DFT results

Within DFT (PBEsol), substitutional Te on the Se site (site 1 of 6) in a sheet of WMo4S4Se6 (1 in 12) is found to have a substitutional energy of 0.75 eV.

MgHgTe2 in Pmn21 was studied in LMBJ, where its hole conductivity effective mass (directional harmonic mean) equals 0.488 m0.

Within DFT-LDA, a (100)-oriented tetragonal Zr4RhGa surface in I422, #97 (6.6 Å film) is found to have an E_vac − E_F of 3.25 eV.

Substitutional Zn on the Mg site in tetragonal Mg2Rh5B2Ge in P4/mbm, #127 (25% Zn) was studied in HSE06 hybrid DFT, where its density of states N(E) averaged over approximately E_F ± 0.4 eV equals 0.146 states/eV per atom.

a (100)-oriented tetragonal Cu2InFeSe4 surface in I-42m, #121 (14.1 Å film) was studied in PET-OMat-S (machine-learned potential), where its γ_surf equals 0.55 J m⁻².

rhombohedral Ga13C2 in R-3m, #166 was studied in PET-OMat-S (machine-learned potential), where its G_H equals 34.16 GPa, its VRH Young's modulus equals 85.74 GPa, its second-order elastic constant C11 equals 98.90 GPa, its second-order elastic constant C12 equals 36.47 GPa, its second-order elastic constant C13 equals 29.90 GPa and its second-order elastic constant C33 equals 137.9 GPa.

Within HSE06 hybrid DFT, a (110) thin film of TiCo2Si (about 8 Å thick, with Rh for the outermost Co) (remark: doubtful) is found to have an E_vac − E_F of 4.34 eV.

Within HSE06 hybrid DFT, a (100)-oriented orthorhombic BaMg2O3 surface in Immm, #71 (8.9 Å film) is found to have a γ_surf of 1.30 J m⁻².

Within rVV10, monoclinic Ga6Te4SeS in Cm, #8 is found to have a formation energy per atom of -0.42 eV/atom.

Within DFT (PBEsol), the (010) surface of CaMg5Sn6 in C2/m (14.3 Å film) is found to have a γ_surf of 0.59 J m⁻².

Within r2SCAN meta-GGA, a (11-20)-oriented trigonal Rb2LiCoCl6 surface in P-3m1, #164 (10.3 Å film) is found to have a γ_surf of 0.23 J m⁻².

The (010) surface of MgTe2 in Pnnm (17.6 Å film) was studied in TASK, where its calculated bandgap energy equals 1.46 eV.